Formula; Space group; Case; Theory; Remark; Result
C2H4/PtSi(011), Si-terminated, axes b < a < c; -; -; detailed balance with unit sticking on RPBE//rev-vdW-DF2; the same calculation in rev-vdW-DF2 missed its lab check on binding energies; "log10 k_des (s⁻¹) at 200 °C 3.8; log10 k_des (s⁻¹) at 300 °C 6.1; log10 k_des (s⁻¹) at 400 °C 7.7"
a-InZnO (In:Zn = 2:1); -; "Zn atom (bonded to 4 O; 2.42 Å from the defect) at interstitial H (charge +1; as a hydroxyl; nearest metals Zn at 2.4 Å, In at 2.7 Å, In at 2.7 Å, Zn at 2.8 Å and In at 2.9 Å)"; DFT (r2SCAN); "not checked against measurements; a learned potential made the glass; includes a lasting rearrangement of the glass; without the cell's charged background, about 0.2 eV higher per unit of positive charge; with the core hole its sign may differ"; "ΔE_B(Zn 1s, initial state) with respect to the pristine-film Zn average 0.00 eV; change in the atom's initial-state Zn 1s binding energy on introducing the defect -0.17 eV"
product-side complex on the gas-phase silylation pathway from Al(C2H5)3 + Si2H6 to Al(C2H5)2(SiH3) + SiH3CH2CH3; -; multiplicity = 1; ωB97X-D3(BJ); -; "Al–C distance (bond broken in the reaction) 3.82 Å; Mayer bond order of the Al–C bond broken in the reaction 0.00; bond length d_Si–Si of the cleaving bond 3.61 Å; Mayer bond order of the breaking Si–Si bond 0.03; distance between the Al and Si atoms that become bonded in the reaction 2.46 Å; MBO of the Al–Si bond that forms in the reaction 0.89"
F on O's site in amorphous In-Zn oxide (In:Zn = 1:2); -; at an O site originally bonded to In at 2.11 Å, In at 2.13 Å, In at 2.26 Å, In at 2.32 Å; HSE06 (relaxed in HSE06); "a learned potential made the glass; not checked against measurements; one site in one model; the ion has left its site, so it's more like an interstitial near a neutral vacancy; includes a lasting rearrangement of the glass"; (-1/+1) CTL below the CBM -0.69 eV
Pb2ZrTiO6; R3m; interstitial Ni; DFT (r2SCAN); -; "QTAIM charge of the Ni atom with the defect in the +4 charge state 1.11 e; QTAIM charge of the Ni atom with the defect in the +3 charge state 1.16 e; QTAIM charge of the Ni atom with the defect in the +2 charge state 0.96 e; QTAIM charge of the Ni atom with the defect in the +1 charge state 0.71 e; QTAIM charge of the Ni atom with the defect in the 0 charge state 0.34 e"
interstitial of S within the atomic layer of free-standing single-layer GaS; -; -; hybrid DFT (HSE06); such values missed their lab check; "acceptor ionization energy (-1/0) 3.40 eV; (-1/0) CTL below the CBM -0.16 eV; CTL (0/-1) w.r.t. vacuum -3.38 eV; (0/+2) CTL above the VBM -0.02 eV; (0/+2) CTL below the CBM 3.26 eV; CTL (+2/0) w.r.t. vacuum -6.79 eV"
fluorinated (001)-oriented m-HfO2 slab with 7.6 bridge-bonded F atoms per nm²; -; "surface O atom (bonded to 2 Hf, and to Mo of the adsorbate; 0.3 Å below the adsorbate-free surface's top heavy atom) beside intact adsorbed MoO2Cl2, surface coverage 0.95 nm⁻²"; r2SCAN on r2SCAN+rVV10 geometries; "one of several forms of this termination; the surface is metastable, as it has a lower form; partly dissociated, with a bond stretched by over 18%"; "ground-state Bader charge of O -1.20 e; net Bader charge of the core-ionized oxygen atom, core-hole charge included -0.76 e"
GeO2 (amorphous); -; reaction Ge-O + HF → Ge-F + H-O of one molecule with one Ge-O bond, at one 1.76 Å bond picked as typical, with the attacked Ge bonded to O at 1.74, O at 1.76, O at 1.76 and O at 1.77 Å, and the leaving O to 2 Ge at an angle of 126° to the bond; rev-vdW-DF2 on r2SCAN+rVV10 geometries; "not checked against measurements; a learned potential made the glass"; energy of the pre-reaction complex relative to the gas-phase molecule and the bare glass -0.35 eV